Simulation summary

DFT (r2SCAN) gives Ag3InGa2Se6 in C2/m (+4.5% uniaxial strain along [100], other dimensions held) a D(E) averaged from about 0.4 eV below to about 0.4 eV above E_F of 0.243 states/eV per atom, a ΔE vs. the undeformed cell of 11.46 meV atom⁻¹ and a uniaxial stress (+ tensile, − compressive) of 3.357 GPa.
hybrid DFT (HSE06) predicts that Ca4FeNi2C5 in C2/m (+3% biaxial strain in the (001) plane, other dimensions held) (remark: not the ground state) has a D(E) averaged from about 0.4 eV below to about 0.4 eV above E_F of 0.152 states/eV per atom, an electron spin polarization in an energy window around E_F of -1.31 % and a maximum spin magnetic moment on a single atom of 2.877 μB.
WC predicts that B3Al5As3Bi5 in R3m, #160 has a D(E) averaged from about 0.4 eV below to about 0.4 eV above E_F of 0.122 states/eV per atom.
DFT-PBEsol gives Co2N in Pnnm, #58 a D(E) averaged from about 0.4 eV below to about 0.4 eV above E_F of 0.866 states/eV per atom, a Hill shear modulus of 99.18 GPa, a Hill Young's modulus E_H of 266.0 GPa, a Poisson's ratio (Voigt–Reuss–Hill average) of 0.341, a polycrystalline longitudinal sound velocity of 7.046 km s⁻¹ and an aggregate shear-wave velocity V_S of 3.460 km s⁻¹.
r²SCAN+rVV10+SOC predicts that Sr2YScAu4Zn4 in C2/m, #12 has a D(E) averaged from about 0.4 eV below to about 0.4 eV above E_F of 0.611 states/eV per atom.
BLYP predicts that CoNi2Cu3Al6 in Pm, #6 (+4.5% equibiaxial strain in (001)) has a D(E) averaged from about 0.4 eV below to about 0.4 eV above E_F of 0.347 states/eV per atom and a maximum spin magnetic moment on a single atom of 0.021 μB.
HSE12s predicts that Ti2Co2SiGe in Pm, #6 (Pm chemical order, 42% hetero-pairs) has a D(E) averaged from about 0.4 eV below to about 0.4 eV above E_F of 0.474 states/eV per atom.
AM05 gives In4Al3P5Bi2 in R3m, #160 a D(E) averaged from about 0.4 eV below to about 0.4 eV above E_F of 0.334 states/eV per atom.
hybrid DFT (HSE06) predicts that Y5TiZn6 in Immm, #71 has a D(E) averaged from about 0.4 eV below to about 0.4 eV above E_F of 0.637 states/eV per atom.
DFT-PBEsol gives TiCo6Ge6 in P6/mmm, #191 (under uniaxial strain of -1.5% in the [0001] direction) a D(E) averaged from about 0.4 eV below to about 0.4 eV above E_F of 0.740 states/eV per atom, a ΔE vs. the undeformed cell of 3.072 meV atom⁻¹ and a uniaxial stress (+ tensile, − compressive) of -5.492 GPa.
SG4 gives Ta2SnS6 in P-1, #2 a D(E) averaged from about 0.4 eV below to about 0.4 eV above E_F of 0.223 states/eV per atom.
DFT (r2SCAN) gives Ni2GeS4 in Fd-3m, #227 (+1.5% equibiaxial strain in (001)) a D(E) averaged from about 0.4 eV below to about 0.4 eV above E_F of 0.699 states/eV per atom, a ΔE vs. the undeformed cell of 1.467 meV atom⁻¹ and a half-trace of the in-plane stress tensor (compression negative) of 0.895 GPa.